First-principles data

formula, symmetry, case, theory, remark, result
cubic InCuK, #216, fixed KPtIn cell, DFT-PBE, -, density of states within about 0.2 eV of the Fermi level 0.555 states/eV per atom; mean Fermi velocity 6.339 10⁵ m/s
Ta3Nb2Ru5, P4/mmm, -2% biaxial strain in the (110) plane, DFT-PBEsol, -, volume 15.3 Å³/atom
trigonal Ge5Si, #156, -, DFT-PBE, -, volume 23.4 Å³/atom
tetragonal TiTaN, #129, +1% (100) biaxial strain, DFT-PBE, -, volume 12.9 Å³/atom
orthorhombic WTiO5, #31, -, WC, doubtful: it includes the strain energy of another functional's geometry, energy of formation -2.62 eV/atom
orthorhombic RuCa2O4, #64, -1% (001) biaxial strain, DFT-r2SCAN, -, net moment 0.29 μB/atom
Pb2ZrGeO6, Amm2, -1.2% biaxial strain in the (100) plane, DFT-PBEsol, -, lattice constant a 7.677 Å; lattice constant b 5.790 Å; lattice constant c 5.976 Å; density 8.430 g/cm³; mean distance to the nearest neighbour 1.992 Å; shortest distance from Pb to its first shell of neighbours 2.433 Å
SnSiO4, Cmmm, +0.8% biaxial strain in the (001) plane, WC, -, theoretical smallest direct gap 1.999 eV